Simulation summary

InGaZnO4 in a low-density amorphous state at 5.24 g/cm³, In atom (bonded to 5 O at 2.03 to 2.25 Å), defect-free, melt-quenched sample 7
functional: HSE06 on r²SCAN geometries
remark: such values missed their lab check, which had only other elements; a learned potential made the glass
¹¹⁵In nuclear quadrupole coupling constant (C_Q): -278 MHz

indium gallium oxide (amorphous, 2 In per 1 Ga), In atom (bonded to 5 O; to 4 O without the defect; 3.71 Å from the defect) at an O vacancy holding one H (charge -1; as H on metal; the missing O was bonded to 2 In and 1 Ga; nearest metals In at 1.4 Å, In at 1.9 Å, Ga at 2.2 Å, In at 3.4 Å and In at 3.4 Å)
functional: HSE06 on r²SCAN geometries
remark: such values missed their lab check, which had only other elements; a learned potential made the glass; metals trap two of the electrons, and in HSE06 such forms are almost never as stable as charge +1
¹¹⁵In nuclear quadrupole coupling constant (C_Q): 236 MHz

In2O3 in the amorphous phase, In atom (bonded to 6 O at 2.19 to 2.26 Å), defect-free, melt-quenched sample 3
functional: LAK on r²SCAN geometries
remark: such values missed their lab check, which had only other elements; a learned potential made the glass
¹¹⁵In nuclear quadrupole coupling constant (C_Q): -84 MHz

amorphous multicomponent oxide with In, Ga and Zn cations in a mole ratio of 1:2:1, In atom (bonded to 6 O; to 5 O without the defect; 2.64 Å from the defect) at an O vacancy holding one H (charge +1; as H on metal; the missing O was bonded to 3 In and 1 Ga; nearest metals In at 1.9 Å, In at 2.5 Å, In at 2.6 Å, Ga at 2.7 Å and Zn at 3.0 Å)
functional: r2SCAN
remark: such values missed their lab check, which had only other elements; a learned potential made the glass; includes a lasting rearrangement of the glass; the sign means little, as η is near 1
¹¹⁵In nuclear quadrupole coupling constant (C_Q): -191 MHz
asymmetry ηQ of the quadrupole coupling tensor: 0.96

amorphous multicomponent oxide with In, Ga and Zn cations in a mole ratio of 2:1:1, In atom (bonded to 5 O; 3.99 Å from the defect) at an O vacancy holding one H (charge -1; as H on metal; the missing O was bonded to 3 In and 1 Zn; nearest metals In at 2.0 Å, In at 2.1 Å, Zn at 2.3 Å, In at 2.5 Å and Zn at 3.3 Å)
functional: r2SCAN
remark: such values missed their lab check, which had only other elements; a learned potential made the glass; it may ionize in a larger cell; metals trap two of the electrons, and in HSE06 such forms are almost never as stable as charge +1; includes a lasting rearrangement of the glass
¹¹⁵In nuclear quadrupole coupling constant (C_Q): 199 MHz
asymmetry ηQ of the quadrupole coupling tensor: 0.66

amorphous multicomponent oxide with In, Ga and Zn cations in a mole ratio of 3:1:1, In atom (bonded to 5 O and 1 H; to 5 O without the defect; 2.00 Å from the defect) at an O vacancy holding one H (charge -1; as H on metal; the missing O was bonded to 2 In and 1 Zn; nearest metals Ga at 1.1 Å, Zn at 1.8 Å, Zn at 2.0 Å, In at 3.3 Å and Zn at 3.4 Å)
functional: r2SCAN
remark: such values missed their lab check, which had only other elements; a learned potential made the glass; it may ionize in a larger cell; metals trap two of the electrons, and in HSE06 such forms are almost never as stable as charge +1; the sign means little, as η is near 1
¹¹⁵In nuclear quadrupole coupling constant (C_Q): -133 MHz
asymmetry ηQ of the quadrupole coupling tensor: 0.97

amorphous multicomponent oxide with In, Ga and Zn cations in a mole ratio of 10:1:1, In atom (bonded to 5 O at 2.08 to 2.21 Å), defect-free, melt-quenched sample 1
functional: r2SCAN
remark: such values missed their lab check, which had only other elements; a learned potential made the glass
¹¹⁵In nuclear quadrupole coupling constant (C_Q): -201 MHz
asymmetry ηQ of the quadrupole coupling tensor: 0.74

amorphous multicomponent oxide with In, Ga and Zn cations in a mole ratio of 3:1:2, In atom (bonded to 5 O and 1 H; to 6 O without the defect; 2.31 Å from the defect) at an O vacancy holding one H (charge +1; as H on metal; the missing O was bonded to 4 In; nearest metals In at 2.1 Å, In at 2.3 Å, In at 2.3 Å, In at 2.5 Å and Ga at 3.5 Å)
functional: LAK on r²SCAN geometries
remark: such values missed their lab check, which had only other elements; a learned potential made the glass
¹¹⁵In nuclear quadrupole coupling constant (C_Q): -168 MHz

amorphous multicomponent oxide with In, Ga and Zn cations in a mole ratio of 1:1:2, In atom (bonded to 6 O; 3.73 Å from the defect) at an O vacancy holding one H (charge +1; as H on metal; the missing O was bonded to 1 In, 1 Ga and 2 Zn; nearest metals Zn at 1.9 Å, Zn at 1.9 Å, In at 2.3 Å, Ga at 2.9 Å and Ga at 3.6 Å)
functional: r2SCAN
remark: such values missed their lab check, which had only other elements; a learned potential made the glass
¹¹⁵In nuclear quadrupole coupling constant (C_Q): -251 MHz
asymmetry ηQ of the quadrupole coupling tensor: 0.33

indium zinc oxide (amorphous, 1 In per 3 Zn), In atom (bonded to 5 O; 3.86 Å from the defect) at an O vacancy holding one H (charge -1; as H on metal; the missing O was bonded to 1 In and 3 Zn; nearest metals Zn at 1.5 Å, Zn at 1.8 Å, In at 2.0 Å, Zn at 2.5 Å and Zn at 3.1 Å)
functional: LAK on r²SCAN geometries
remark: such values missed their lab check, which had only other elements; a learned potential made the glass; it may ionize in a larger cell; metals trap two of the electrons, and in HSE06 such forms are almost never as stable as charge +1
¹¹⁵In nuclear quadrupole coupling constant (C_Q): 236 MHz

amorphous In-Ga-Zn oxide (In:Ga:Zn = 2:1:2), In atom (bonded to 5 O; 2.78 Å from the defect) at interstitial H (charge +1; as a hydroxyl; nearest metals In at 2.5 Å, Zn at 2.7 Å, In at 2.8 Å, Ga at 2.9 Å and In at 3.1 Å)
functional: HSE06 on r²SCAN geometries
remark: such values missed their lab check, which had only other elements; a learned potential made the glass
¹¹⁵In nuclear quadrupole coupling constant (C_Q): 238 MHz

amorphous multicomponent oxide with In, Ga and Zn cations in a mole ratio of 4:2:3, In atom (bonded to 5 O and 1 H; to 6 O without the defect; 2.09 Å from the defect) at an O vacancy holding two H (charge +2; as one H on metal and a hydroxyl; the missing O was bonded to 3 In and 1 Zn; nearest metals In at 2.0 Å, Zn at 2.1 Å, In at 2.3 Å, In at 2.7 Å and Ga at 3.1 Å)
functional: LAK on r²SCAN geometries
remark: such values missed their lab check, which had only other elements; a learned potential made the glass; the sign means little, as η is near 1
¹¹⁵In nuclear quadrupole coupling constant (C_Q): -105 MHz

amorphous multicomponent oxide with In, Ga and Zn cations in a mole ratio of 5:1:3, In atom (bonded to 6 O at 2.11 to 2.40 Å) (the lower in coupling of 2 such), defect-free, melt-quenched sample 1
functional: LAK on r²SCAN geometries
remark: such values missed their lab check, which had only other elements; a learned potential made the glass; the sign means little, as η is near 1
¹¹⁵In nuclear quadrupole coupling constant (C_Q): -45 MHz

amorphous multicomponent oxide with In, Ga and Zn cations in a mole ratio of 5:1:6, In atom (bonded to 5 O; to 6 O without the defect; 3.26 Å from the defect) at interstitial H (charge -1; as a hydroxyl; nearest metals Zn at 2.3 Å, Zn at 2.4 Å, Zn at 2.8 Å, Zn at 2.8 Å and In at 2.8 Å)
functional: HSE06 on r²SCAN geometries
remark: such values missed their lab check, which had only other elements; a learned potential made the glass; it may ionize in a larger cell; metals trap two of the electrons, and in HSE06 such forms are almost never as stable as charge +1; includes a lasting rearrangement of the glass
¹¹⁵In nuclear quadrupole coupling constant (C_Q): 304 MHz

amorphous multicomponent oxide with In, Ga and Zn cations in a mole ratio of 4:1:1, In atom (bonded to 6 O; 2.48 Å from the defect) at interstitial H (charge -1; as H on metal; nearest metals Zn at 1.7 Å, In at 2.3 Å, In at 2.4 Å, In at 2.5 Å and In at 3.0 Å)
functional: r2SCAN
remark: such values missed their lab check, which had only other elements; a learned potential made the glass; usually not the lowest form at this charge; includes a lasting rearrangement of the glass
¹¹⁵In nuclear quadrupole coupling constant (C_Q): 195 MHz
asymmetry ηQ of the quadrupole coupling tensor: 0.52

amorphous multicomponent oxide with In, Ga and Zn cations in a mole ratio of 1:3:2, In atom (bonded to 5 O at 2.06 to 2.55 Å), defect-free, melt-quenched sample 3
functional: r²SCAN with semicore states
remark: such values missed their lab check, which had only other elements; a learned potential made the glass; the sign means little, as η is near 1
¹¹⁵In nuclear quadrupole coupling constant (C_Q): 274 MHz

amorphous In-Ga oxide (In:Ga = 3:1), In atom (with a share of the trapped electrons; neighbours O at 2.11, 2.12 and 2.13 Å; nearest metal Ga at 2.59 Å; 3.33 Å from the defect) at interstitial H (charge -1; as a hydroxyl; nearest metals Ga at 2.5 Å, In at 2.6 Å, In at 2.9 Å, Ga at 3.0 Å and In at 3.1 Å)
functional: LAK on r²SCAN geometries
remark: such values missed their lab check, which had only other elements; a learned potential made the glass; metals trap two of the electrons, and in HSE06 such forms are almost never as stable as charge +1
¹¹⁵In nuclear quadrupole coupling constant (C_Q): -406 MHz
asymmetry ηQ of the quadrupole coupling tensor: 0.13

amorphous multicomponent oxide with In, Ga and Zn cations in a mole ratio of 3:2:1, In atom (bonded to 5 O; 3.69 Å from the defect) at interstitial H (charge -1; as H on metal; nearest metals Ga at 1.6 Å, In at 2.5 Å, In at 2.7 Å, Ga at 3.2 Å and Ga at 3.3 Å)
functional: r2SCAN
remark: such values missed their lab check, which had only other elements; a learned potential made the glass; usually not the lowest form at this charge; includes a lasting rearrangement of the glass
¹¹⁵In nuclear quadrupole coupling constant (C_Q): 77 MHz
asymmetry ηQ of the quadrupole coupling tensor: 0.41

amorphous multicomponent oxide with In, Ga and Zn cations in a mole ratio of 2:3:1, In atom (bonded to 6 O; 2.73 Å from the defect) at interstitial H (charge +1; as a hydroxyl; nearest metals Ga at 2.4 Å, Ga at 2.7 Å, In at 2.7 Å, Zn at 2.8 Å and Ga at 2.9 Å)
functional: HSE06 on r²SCAN geometries
remark: such values missed their lab check, which had only other elements; a learned potential made the glass
¹¹⁵In nuclear quadrupole coupling constant (C_Q): 159 MHz

indium zinc oxide (amorphous, 1 In per 1 Zn), In atom (bonded to 6 O at 2.14 to 2.32 Å), defect-free, melt-quenched sample 1
functional: LAK on r²SCAN geometries
remark: such values missed their lab check, which had only other elements; a learned potential made the glass
¹¹⁵In nuclear quadrupole coupling constant (C_Q): 23 MHz

indium gallium oxide (amorphous, 1 In per 1 Ga), In atom (bonded to 5 O; 3.19 Å from the defect) at interstitial H (charge +1; as a hydroxyl; nearest metals Ga at 2.4 Å, Ga at 2.5 Å, In at 2.5 Å, In at 2.6 Å and Ga at 3.1 Å)
functional: LAK on r²SCAN geometries
remark: such values missed their lab check, which had only other elements; a learned potential made the glass
¹¹⁵In nuclear quadrupole coupling constant (C_Q): -393 MHz

indium zinc oxide (amorphous, 1 In per 2 Zn), In atom (bonded to 6 O; 2.62 Å from the defect) at interstitial H (charge -1; as H on metal; nearest metals Zn at 1.5 Å, In at 2.2 Å, Zn at 2.5 Å, In at 2.6 Å and Zn at 2.8 Å)
functional: LAK on r²SCAN geometries
remark: such values missed their lab check, which had only other elements; a learned potential made the glass; usually not the lowest form at this charge; includes a lasting rearrangement of the glass
¹¹⁵In nuclear quadrupole coupling constant (C_Q): -297 MHz

amorphous In-Ga-Zn oxide (In:Ga:Zn = 2:2:1), In atom (bonded to 5 O at 2.06 to 2.26 Å), defect-free, quenched sample 3
functional: r²SCAN with semicore states
remark: such values missed their lab check, which had only other elements; a learned potential made the glass
¹¹⁵In nuclear quadrupole coupling constant (C_Q): 308 MHz

amorphous multicomponent oxide with In, Ga and Zn cations in a mole ratio of 2:1:3, In atom (bonded to 5 O at 2.11 to 2.21 Å), defect-free, melt-quenched sample 2
functional: r2SCAN
remark: such values missed their lab check, which had only other elements; a learned potential made the glass
¹¹⁵In nuclear quadrupole coupling constant (C_Q): -113 MHz
asymmetry ηQ of the quadrupole coupling tensor: 0.83